{"compound": "Ni₃S₈", "space_group": "R3̄", "system": "(101̄1) face", "method": "RPBE", "E_ads(H) from RPBE [eV]": -0.07, "E_ads(O) from RPBE [eV]": 1.38, "RPBE adsorption energy of H relative to that of O [eV]": -1.45}
{"compound": "Pd₇Ni₅", "space_group": "C2/m", "system": "(001) face", "method": "RPBE", "E_ads(H) from RPBE [eV]": -0.35, "E_ads(O) from RPBE [eV]": 0.75, "RPBE adsorption energy of H relative to that of O [eV]": -1.10}